SrLa2Te2F4 (I4/mmm)
functional: DFT (PBEsol)
mean electron effective mass: 0.44 m_e

Sc6InBAl4N12 (Cm)
functional: r2SCAN meta-GGA
remark: doubtful
mean electron effective mass: 1.44 m_e

AuLiH2S2 (Pm), 12 GPa
functional: optB86b-vdW
mean electron effective mass: 0.30 m_e

MgLaPO (R-3m)
functional: r2SCAN meta-GGA
remark: doubtful
mean electron effective mass: 1.24 m_e